{"formula": "Pb5SSe2Te2", "sg": "Fmm2, #42", "case": "Br substitutional on Te (Br_Te) (site 1 of 2), 1 in 6", "xc": "DFT (r2SCAN)", "remark": "doubtful", "substitutional energy [eV]": -0.3}
{"formula": "Sr9Sn3O2", "sg": "P-3m1", "case": "Bi substituting for Sn (site 2 of 2), 1 in 6", "xc": "PET-OMat-S (machine-learned potential)", "substitutional energy [eV]": -0.2}
{"formula": "Pd2Si", "sg": "P31m", "case": "Sn substituting for Si (site 2 of 2), 1 in 9", "xc": "DFT (r2SCAN)", "substitutional energy [eV]": 0.5}
{"formula": "HfZr2TiSe8", "sg": "P3m1, #156", "case": "In substitutional on Zr (In_Zr) (site 1 of 2), 1 in 8", "xc": "rVV10", "substitutional energy [eV]": 3.6}
{"formula": "ferroelectric LiTaO3", "sg": "R3c", "case": "Rh substituting for Ta, 1 in 8", "xc": "DFT (r2SCAN)", "substitutional energy [eV]": 9.6}
{"formula": "HgZn3Te4", "sg": "Pmn2_1, #31", "case": "Bi substitutional on Hg (Bi_Hg), 1 in 4", "xc": "r2SCAN+SOC", "remark": "doubtful: it includes the strain energy of another functional's geometry", "substitutional energy [eV]": 1.7}
{"formula": "CsCaAt3", "sg": "P63/mmc", "case": "K substituting for Cs, 1 in 6", "xc": "DFT-PBEsol", "remark": "doubtful: a reported test of magnetic order or of stability may not show what is said of it", "substitutional energy [eV]": 0.5}
{"formula": "Sc2In3AlN6", "sg": "P31m, #157", "case": "Si substitutional on N (Si_N) (next to 3 In and 1 Sc), 1 in 18", "xc": "hybrid DFT (HSE06)", "remark": "doubtful: it includes the strain energy of another functional's geometry", "substitutional energy [eV]": 4.8}
{"formula": "Sc3ZrGa12", "sg": "P4/mmm, #123", "case": "Nb substitutional on Sc (Nb_Sc) (site 2 of 2), 1 in 6", "xc": "r2SCAN+SOC", "remark": "doubtful: it includes the strain energy of another functional's geometry", "substitutional energy [eV]": 1.5}
{"formula": "LaPd8In2", "sg": "P-1, #2", "case": "Au substitutional on Pd (Au_Pd) (site 4 of 4), 1 in 24", "xc": "MS0", "remark": "doubtful: it includes the strain energy of another functional's geometry", "substitutional energy [eV]": 0.0}
{"formula": "Ni3In", "sg": "Pm-3m", "case": "Sb substituting for In, 1 in 8", "xc": "optB86b-vdW", "remark": "doubtful: it includes the strain energy of another functional's geometry", "substitutional energy [eV]": -0.6}
{"formula": "LiNbO3-type magnesium titanate", "case": "Ta substitutional on Ti (Ta_Ti), 1 in 8", "xc": "LAK", "remark": "doubtful: it includes the strain energy of another functional's geometry", "substitutional energy [eV]": 1.4}
{"formula": "MgLaRhSi2", "sg": "I-4m2", "case": "Bi substituting for Si, 1 in 10", "xc": "optB86b-vdW", "remark": "doubtful: it includes the strain energy of another functional's geometry", "substitutional energy [eV]": 0.8}
{"formula": "Sc4Ir2Au", "sg": "R-3m, #166", "case": "Cd substitutional on Au (Cd_Au), 1 in 4", "xc": "DFT (r2SCAN)", "substitutional energy [eV]": 1.3}
{"formula": "InAlP2", "sg": "I-42d, #122", "case": "Ge substitutional on In (Ge_In), 1 in 8", "xc": "DFT (r2SCAN)", "substitutional energy [eV]": 1.5}
{"formula": "Hf5Si3", "sg": "P-31m, #162", "case": "La substitutional on Hf (La_Hf) (15-fold site), 1 in 30", "xc": "rev-vdW-DF2", "remark": "doubtful: it includes the strain energy of another functional's geometry", "substitutional energy [eV]": 1.4}